Calculated properties

According to DFT-PBE, hafnium orthosilicate (HfSiO$_{4}$) (P$\bar{4}$2$_{1}$m) has a lowest optical phonon at the zone centre (negative if imaginary) of 92.53 cm⁻¹, a mean electronic relative permittivity of 4.313, a long-wavelength refractive index (mean over directions) of 2.077 and a birefringence (extraordinary less ordinary index) of 0.102. When HfSiO4 (phase not stated) is measured, the electronic permittivity is 3.8.

At the DFT (LDA) level, ordered In$_{0.5}$Ga$_{0.5}$Te (P$\bar{6}$m2) shows a lowest optical phonon at the zone centre (negative if imaginary) of 13.26 cm⁻¹.

According to non-SCC DFTB (tight binding), beta-tridymite SiO2 (P63/mmc) (+0.8% uniaxial strain along [0001]) has a lowest optical phonon at the zone centre (negative if imaginary) of -105.0 cm⁻¹.

At the DFT-PBEsol level, HgKNaTe$_{2}$ (P$\bar{4}$m2) shows a lowest optical phonon at the zone centre (negative if imaginary) of 13.60 cm⁻¹.

According to PET-OMat-S (machine-learned potential), Hg6S5Te (P3m1) has a lowest optical phonon at the zone centre (negative if imaginary) of 15.63 cm⁻¹.

At the PET-OMAD-S (machine-learned potential) level, a sheet of ZrSSe (on the lattice of SnSSe) shows a lowest optical phonon at the zone centre (negative if imaginary) of 110.8 cm⁻¹.

According to rev-vdW-DF2, ordered GaTe$_{0.5}$Se$_{0.5}$ (P6$_{3}$mc) has a lowest optical phonon at the zone centre (negative if imaginary) of 21.00 cm⁻¹.

At the PET-OMat-S (machine-learned potential) level, In2BP2Sb (I4mm) shows a lowest optical phonon at the zone centre (negative if imaginary) of -137.5 cm⁻¹.

According to MACE-MPA-0 (machine-learned potential), GaIn$_{4}$ScN$_{6}$ (C2/m) has a lowest optical phonon at the zone centre (negative if imaginary) of 28.24 cm⁻¹.

At the DFT (LDA) level, AlCuSSe (R3m) shows a lowest optical phonon at the zone centre (negative if imaginary) of 53.32 cm⁻¹.

According to PET-OMat-S (machine-learned potential), a sheet of cupric iodide (CuI$_{2}$) has a lowest optical phonon at the zone centre (negative if imaginary) of 57.04 cm⁻¹.

According to DFT-r2SCAN, AlSrSi (P$\bar{6}$m2) has a lowest optical phonon at the zone centre (negative if imaginary) of 120.5 cm⁻¹.